Calculated properties

Q: What does r²SCAN, of the electrons alone give for NaBaLaCl6 (P3)?
A: The optical anisotropy Δn is 0.037 and the refractive index (RI) is 1.803.

Q: What does r²SCAN+rVV10 give for La4NTe4 (P-43m)?
A: The volume is 31 Å³ per atom.

Task: estimate the r²SCAN+rVV10 with independent particles and G0W0's gap, where absorption reaches 1 per μm result for MgInCl3 (Pnma) (gap: G0W0, wavelength: 230, thickness: 500).
Answer: threshold energy hν for an absorption coefficient of 1 per micron 3.86 eV

Task: estimate the HSE06 with spin-orbit coupling where it matters result for h-boron nitride (P6_3/mmc).
Answer: electron effective mass m* 0.62 m_e